Simulation summary

Σ21 (111) twist grain boundary in fcc Ag by DFT (r2SCAN) (remark: not checked against measurements) → work of separation 1.64 J/m²
glassy InGaZnO₄, Zn atom (neighbours O at 1.96, 2.00, 2.01 and 2.07 Å; nearest metal In at 2.95 Å; 2.26 Å from the defect) at an O vacancy holding one H (charge 0; as H on metal; the missing O was bonded to 2 In, 1 Ga and 1 Zn; nearest metals Ga at 2.1 Å, In at 2.2 Å, Zn at 2.3 Å, In at 2.3 Å and Zn at 3.3 Å) by LAK on r2SCAN geometries (remark: a learned potential made the glass; the structure isn't a minimum in HSE06; it may ionize in a larger cell; this form is never the stable one in HSE06) → net s spin on the atom (in its PAW sphere) 0.004 electrons, net p spin on the atom (in its PAW sphere) 0.006 electrons, net d spin on the atom (in its PAW sphere) 0.012 electrons
non-crystalline Al₂O₃ with 7.2 surface OH groups per square nanometer, reaction Mo(MeCp)(CO)2(NO) → Mo(MeCp)(CO)(NO)* + CO (Mo(MeCp)(CO)2(NO) = dicarbonyl(methylcyclopentadienyl)(nitrosyl)molybdenum) at a full inhibitor layer of acetylacetone (enol) (bound by Hacac + OH* → C5H7O2* + H2O; 3.6 per nm²), less one molecule per cell,, 1.11 nm² cell, gas at 10 Pa by transition-state theory on r2SCAN+rVV10 (remark: not checked against measurements; one patch of a glass that a learned potential made; the slab has a lower form; with estimated vibrations) → log10 of the prefactor of the reaction from the adsorbed state in s⁻¹ (250 °C) 11.3, log10 of the rate constant of the reaction from the adsorbed state in s⁻¹ (250 °C) -8.5
Al(CH₃)₂ClF(ads) on RuAl(100) with Al termination by rev-vdW-DF2 → shortest bond from adsorbate Cl to surface Al 2.44 Å, shortest bond from adsorbate F to surface Al 1.86 Å, longest Al-C bond length within the adsorbate 1.96 Å, Al-Cl bond length within the adsorbate 2.31 Å, Al-F bond length within the adsorbate 1.81 Å
HfF4(100), reaction Hf* + 4 F* + PMe3(g) → Hf vacancy + HfF4(PMe3)(g) at a top Hf atom (originally bonded to 6 F), 1.52 nm² cell by r2SCAN+rVV10 (remark: not checked against measurements) → overall reaction energy per atom removed 2.65 eV
Rh(CH₂CHCH₂)₃(g) + 9 NH₃(g) → Rh(s) + 9 HCN(g) + (33/2) H₂(g) by r2SCAN+rVV10//rev-vdW-DF2 (remark: this method missed its lab check, putting depositions too far uphill) → electronic reaction energy 20.78 eV, reaction free energy with each gas at 1 bar (200 °C) 7.33 eV, reaction free energy with each gas at 1 bar (300 °C) 5.29 eV, reaction free energy with each gas at 1 bar (400 °C) 3.22 eV
loss of one H atom from adsorbed Ti(NH₂)Cl₄ to the N/Ti-terminated TiN(100) surface, leaving Ti(NH)Cl₄* and H* by rev-vdW-DF2 (remark: this method missed its lab check) → activation barrier from the adsorbed reactant 1.31 eV
c-In₂O₃, indium–oxygen divacancy, charge 0, spin 1/2, on the In site with 6 O at a mean 2.19 Å, about C1 symmetry, nucleus: In with 6 O at 2.09 to 2.22 Å, 2.17 Å from the atom with the most spin by DD-PBE0 on HSE06 geometries (remark: this charge is never the stable one) → quadrupole coupling eQVzz/h of ¹¹⁵In -166 MHz, net spin on the atom (in its Voronoi cell) -0.008 electrons
a-In–Ga–Zn–O with cation ratio In:Ga:Zn = 1:4:1, O vacancy (charge +1; the missing O was bonded to 1 In and 2 Ga; nearest metals In at 1.2 Å, Ga at 2.6 Å, Ga at 3.1 Å, Ga at 3.3 Å and Zn at 3.4 Å) by hybrid DFT (HSE06) (remark: not checked against measurements; a learned potential made the glass) → energy relative to the mean of the two neighbouring charge states (positive if this form is never stable) 0.80 eV
gas-phase dipolar dissociation ZnCl(OAc) + e⁻ → ZnCl⁻ + OAc⁺ (rearranged) + e⁻ by B2GP-PLYP-D3(BJ)//ωB97X-D3(BJ) (remark: not checked against measurements) → thermochemical threshold energy at 0 K 9.84 eV
the gas-phase dissociation Ru(CO)3(PH3) → Ru(CO)3 + PH3 by ωB97M-V//ωB97X-D3(BJ) (remark: not checked against measurements) → bond dissociation energy at 0 K 1.49 eV
a-In–Ga–Zn–O with cation ratio In:Ga:Zn = 5:1:6, O atom (neighbours Zn at 2.02 Å (which has 4 O), In at 2.08 Å (5 O), In at 2.33 Å (4 O), In at 2.36 Å (6 O); 4.62 Å from the defect) at an O vacancy holding one H (charge 0; as H on metal; the missing O was bonded to 3 In and 1 Zn; nearest metals Zn at 1.9 Å, In at 2.5 Å, Zn at 2.6 Å, In at 2.6 Å and In at 2.8 Å) by LAK on r2SCAN geometries (remark: a learned potential made the glass; the structure isn't a minimum in HSE06; it may ionize in a larger cell; this form is never the stable one in HSE06) → net s spin on the atom (in its PAW sphere) 0.009 electrons, net p spin on the atom (in its PAW sphere) 0.040 electrons